Simulation summary

According to r2SCAN+rVV10//rev-vdW-DF2, the reaction CuI* + Al* → AlI* + Cu* on Al-terminated θ-CuAl2(001) precovered with 15.7 Al per nm² (simulation cell of 1.46 nm² in the surface plane) (remark: the same calculation in rev-vdW-DF2 missed its lab check on clean surfaces' barriers; the surface itself rearranges; it may split as it lands; the barrier may be too low, as DFT didn't follow the whole path; DFT didn't follow the whole path) has an activation barrier from the separately adsorbed reactants of 0.48 eV. According to optB88-vdW//rev-vdW-DF2, Ru(CH2CHCHCH2)(CO)3* + O* → Ru(CH2CHCHCH2)(CO)2* + CO2* on Ru(0001) (10.1 O/nm² precoverage) (simulation cell of 1.59 nm² in the surface plane) (remark: the same calculation in rev-vdW-DF2 missed its lab check on clean surfaces' barriers; a ligand is bound by another atom than usual; the barrier may be too high, as the path starts above the reactants' lowest state; the barrier may be too low, as DFT didn't follow the whole path; a lower path may have been missed) has an activation barrier from the separately adsorbed reactants of 1.67 eV. At the rev-vdW-DF2 level, the reaction Ir(MeCp)(cod)* + O* → Ir(cyclo[C(CH2)CHCHCHCH])(cod)* + OH* on Ir(111) precovered with 5.0 O per nm² (1.61 nm² cell, cod: 1,5-cyclooctadiene) (remark: this method missed its lab check on clean surfaces' barriers) shows an activation barrier from the separately adsorbed reactants of 1.44 eV. According to RPBE//rev-vdW-DF2, the reaction Rh(CH2CHCHCH2)(Cp)* + O* → Rh(CH2CHCHCH)(Cp)* + OH* on Rh(100) (remark: an adsorbate's ring lies on the surface, and has nearly left its metal) has an activation barrier from the separately adsorbed reactants of 1.30 eV. At the optB88-vdW//rev-vdW-DF2 level, the reaction Zr(CH3CH(CH2)CH3)Cp2Cl* + H* → ZrCp2Cl* + CH3CH(CH3)CH3* on Al-terminated D023-ZrAl3(110) (remark: the same calculation in rev-vdW-DF2 missed its lab check; the saddle is only one stage's, and another may be higher; DFT didn't follow the whole path) shows an activation barrier from the separately adsorbed reactants of 1.38 eV.